First-principles data

Compound, Symmetry, Functional, Result
Cu3RhF9, Cc, r2SCAN+U, average Bader charge of Cu 1.45 e; average Bader charge of Rh 1.69 e; average Bader charge of F -0.67 e
NaCa2MoF8, Cmmm, r2SCAN+U shifted to the HSE06 gap, n_a(589 nm) 1.47; index of refraction along b at a wavelength of 589 nm 1.48; c-axis refractive index at 589 nm 1.50